Simulation summary

Compound, Symmetry, Case, Theory, Remark, Result
ordered Hf0.5Zr0.5O2, Pc, "point defect Au_Hf, spin-polarized, total moment 0 μB at charge state -3 and 1 μB at charge state -4", DD-r2SCAN, it has rearranged away from the named sites; one charge is never the lowest (negative U); such values missed their lab check, vertical optical transition energy for electron ionization at q = -4 2.28 eV
Si-Si bond oxidation by H2O2 in water (silicon cluster model Si(SiH3)F2-SiH3), -, "single-step oxidation, etchant concentration 1 mol L⁻¹, no added explicit H2O", ωB97M-V/SMD//B3LYP-D4, "this method missed its lab check; a closed shell was kept, though an open one is lower; probably too high, as this functional overestimates saddles with a long O-O bond", "overall free-energy barrier ΔG‡ (25 °C, largest climb from the reactants or any earlier minimum) 137.4 kJ mol⁻¹; log10 of the Eyring rate constant per bond (s⁻¹) at 25 °C and 1 M etchant -11.3; common logarithm of the per-bond second-order rate constant k_2 in L mol⁻¹ s⁻¹ (Eyring theory, 25 °C, infinite dilution) -11.3"
amorphous In-Ga-Zn oxide (In:Ga:Zn = 3:2:1), -, "In atom (bonded to 5 O at 2.07 to 2.29 Å), defect-free, quenched sample 3", LAK on r2SCAN geometries, "such values missed their lab check, which had only other elements; a learned potential made the glass", indium-115 quadrupolar coupling C_Q 219 MHz
bare GaN(10-10), -, "O atom (bonded to O, and to N of the surface) of intact adsorbed O2, coverage 1.01 per nm²", HSE06 ΔSCF on r2SCAN+rVV10 geometries, "not checked against measurements; less sure, as electrons probably drifted into a level that the hole pulls down", O 1s binding energy shift relative to O bonded to 2 H in gas-phase H2O -1.96 eV
ZnSe, -, "point defect Pb_Zn, charge +2, atom: Pb with 4 Se at 2.66 Å, part of the defect", r2SCAN, -, QTAIM atomic charge of Pb in the ground state 0.98 e
hexagonal BN, -, "Mg_B–Mg_B complex, at the measured lattice, charge -1, spin 1/2, about C1 symmetry, nucleus: N with 1 B at 1.38 Å and 2 Mg at 1.92 to 2.00 Å, with the most spin", HSE06, this charge is never the stable one, principal component of A(¹⁴N) with the smallest absolute value -6.52 MHz; ¹⁴N HFC principal value A_ii (second largest in magnitude) -9.61 MHz; A(¹⁴N) principal value (largest in magnitude) 108 MHz; core-polarization contribution to the ¹⁴N isotropic hyperfine coupling constant -39.4 MHz
baddeleyite-type HfO2, -, "N_i–Ti_Hf complex, overall spin moment 0 μB when the defect charge is +3, 1 μB when it is +2, metastable arrangement when it is +2", HISS, it has rearranged away from the named sites; the host also self-traps holes; such values missed their lab check, photoluminescence linewidth at 0 K for recombination of a valence-band hole with the defect in charge state +2 0.57 eV
a single In adatom at a close-packed step of Pt(100), -, -, PBEsol, the same calculation in r2SCAN+rVV10 missed its lab check on metal adatoms, E_ads(step foot) relative to the gas-phase atom (negative = exothermic) -4.830 eV